{"formula": "Al3 As1 Sb2", "sg": "Cm, monoclinic", "case": "neutral missing Sb atom (V_Sb), biaxially strained by -1% in the (001) plane, cell of 30 atoms", "xc": "PBE", "computed largest E_g near the Fermi energy [eV]": 0.368, "computed E_LUMO − E_HOMO [eV]": 0.000}
{"formula": "ordered Hf0.5Zr0.5O2", "sg": "I4_1/a, tetragonal", "case": "neutral antisite Zr on the Hf sublattice (Zr_Hf), 24-site supercell", "xc": "HSE06@PBE", "computed largest E_g near the Fermi energy [eV]": 6.212, "computed E_LUMO − E_HOMO [eV]": 6.212}